First-principles data

Nb interstitial in a-Ta36Si14N50, relaxed from the largest voids, mean over sites; DFT-r2SCAN (remark: a learned potential made the glass); Bader charge of Nb at the saddle point of the lowest-barrier hop: 1.68 e; volume enclosed by the zero-flux surfaces around Nb at the lowest-barrier hop's saddle point: 12.7 Å3; magnetic moment of Nb at the saddle point of the lowest-barrier hop: 0.2 μ_B; distance between Nb and the closest neighboring atom at the saddle point of the lowest-barrier jump: 2.01 Å
isolated C⁰–Pd⁰ atom pair, lowest electronic state found, classical scattering by the repulsive part of the potential, by centre-of-mass energy; scalar-relativistic LDA (remark: not checked against measurements); cross section for momentum transfer at an energy of 100 eV: 2.30 Å²; cross section for momentum transfer at an energy of 300 eV: 1.43 Å²; cross section for momentum transfer at an energy of 1000 eV: 0.704 Å²; cross section for momentum transfer at an energy of 3000 eV: 0.310 Å²
monoclinic hafnium oxide (space group P21/c, #14), Y substituting for Hf (Y(Hf)), charge -1; DFT-r2SCAN (remark: such values missed their lab check, which had only other elements; the frozen core may make Hf's shifts 10 to 20% too large); Hf 4f XPS binding energy shift from the pristine host (initial-state approximation, one atom 3.3 Å away from the defect center): -0.31 eV; mean Hf 4f BE shift vs. defect-free bulk in the initial-state approximation (2 atoms 3.4 Å from the defect centre, lower-valued of 2 groups at this distance): -0.28 eV; mean Hf 4f BE shift vs. defect-free bulk in the initial-state approximation (2 atoms 3.4 Å from the defect centre, higher-valued of 2 groups at this distance): -0.20 eV; Hf 4f core-electron binding energy shift ΔCEBE referenced to defect-free bulk (initial-state model, mean of 2 atoms at a distance of 3.5 Å from the defect centre): -0.21 eV
single Al atom on freestanding pristine monolayer 1H-MoTe2, where it lands, in a periodic sheet of 63 atoms; HSE06+rVV10 on r2SCAN+rVV10 geometries; absolute HOMO level on the vacuum scale, atom side: -4.61 eV; lowest unoccupied molecular orbital (LUMO) energy with respect to the vacuum on the atom's side of the sheet: -3.69 eV
AlEt3 adsorbed on bare α-Al2O3(0001), coverage 0.73 per nm², intact; RPBE-D3//r2SCAN+rVV10 (remark: not checked against measurements; counts from the monomer, though the vapour can be largely dimers; at best metastable, as a reacted form is lower in r2SCAN+rVV10); adsorbate binding energy E_b (more negative = stronger binding): -2.56 eV
zirconium carbide (space group Fm-3m, #225); DFT-r2SCAN; E_form: -1.1 eV per atom; vs lab value: formation enthalpy = -48.5 kcal/mol, or -1.05 eV/atom (298 K)
α-quartz silica, Sn-vacancy pair (Sn(Si)–Va(O)), charge +1, spin 1/2, about C1 symmetry, nucleus: O with 1 Si at 1.60 Å and 1 Sn at 1.95 Å, 1.95 Å from the atom with the most spin; DFT-HSE06 (remark: this charge is never the stable one); smallest-magnitude principal value of the ¹⁷O hyperfine tensor: -2.50 MHz; principal component of A(¹⁷O) with the second-largest magnitude: -2.76 MHz; largest-magnitude principal value of the ¹⁷O hyperfine tensor: -67.6 MHz; core contribution to the ¹⁷O Fermi contact term: 17.7 MHz
Si2H6* dissociation into SiH3SiH2* + H* on the Rh(111) surface at an acac coverage of 1.9 nm⁻², 1.57 nm² cell, acac: acetylacetonate; harmonic transition-state theory on optB88-vdW//rev-vdW-DF2 (remark: the same calculation in rev-vdW-DF2 missed its lab check on clean surfaces' barriers; a bond is so stretched that an adsorbate may be little more than its pieces; an adsorbed state may be short-lived; the saddle is mainly another motion than the bond's breaking); log10 of the reverse rate coefficient in s⁻¹ per surface site at 300 °C, for unit coverages of the reacting species: -23.6
near-interfacial nitrogen vacancy in the Si4O5N2/Si(001) system, 3.7 Å into the amorphous Si4O5N2 from interface 2, at a site bonded to 3 Si; HISS (remark: one site in one model; a metastable level in HSE06; the same calculation in HSE06 missed its lab check); E_t − E_v (0/-1), Si: 1.10 eV
c-CeO2(100) (fluorite, Fm-3m, free-standing slab, 5 cation layers), bare; HSE06 on r2SCAN+rVV10 geometries (remark: this method missed its lab check; the k-mesh can miss a band edge); ionization energy from the bulk VBM averaged over both surfaces: 8.29 eV
gallium arsenide, Sc substituting for Ga (Sc(Ga)), with the pure elements as reservoirs; rev-vdW-DF2 with HSE06 band edges (remark: not checked against measurements); defect formation enthalpy with the Fermi energy at midgap: -0.39 eV; most stable charge state with the Fermi level at midgap: 0.00 e
formation of the H⁺ fragment ion from gaseous SiH2(OH)⁺ by neutral loss of SiH(OH); ωB97M-V//ωB97X-D3(BJ) (remark: not checked against measurements); energy change on dissociation at 0 K: 8.51 eV
Si-N bond scission by aqueous H2SO4 in Si(NHSiH3)2(OH)-NHSiH3 (a model cluster for Si3N4), 3 further explicit waters, etchant at 1 mol/L, its parts already together, associative path; ωB97M-V/SMD//B3LYP-D4 (remark: this method missed its lab check; ωB97M-V's Si-N barriers are far below those from measured etch rates); gas-phase electronic contribution to ΔG‡ at 25 °C: -126.2 kJ mol⁻¹; continuum solvation contribution to ΔG‡ at 25 °C: 67.2 kJ mol⁻¹; zero-point energy contribution to the Gibbs free energy of activation at 25 °C: 16.2 kJ mol⁻¹; thermal enthalpy contribution to the Gibbs free energy of activation at 25 °C: -1.9 kJ mol⁻¹; entropic component of the activation free energy (−TΔS, 25 °C): 63.6 kJ mol⁻¹
CCHCHCHCC* → CHCHCHCC* + C* on the Mo/N-terminated β-Mo2N(001) surface; rev-vdW-DF2 (remark: this method missed its lab check); activation barrier relative to the adsorbed reactant: 0.84 eV
surface-bound TaF3 on silicon-terminated TaSi2(10-12); r2SCAN+rVV10//rev-vdW-DF2 (remark: the same calculation in rev-vdW-DF2 missed its lab check on binding energies; some starts fell apart, so it may be short-lived); harmonic ΔG_ads at 200 °C, 10 Pa: -2.09 eV; harmonic ΔG_ads at 300 °C, 10 Pa: -1.83 eV; harmonic ΔG_ads at 400 °C, 10 Pa: -1.56 eV
isolated Al⁰–Mo⁰ atom pair, lowest electronic state found, head-on collision, by centre-of-mass energy; scalar-relativistic LDA (remark: not checked against measurements); distance of closest approach r_0 at E = 1000 eV: 0.510 Å; distance of closest approach r_0 at E = 3000 eV: 0.3388 Å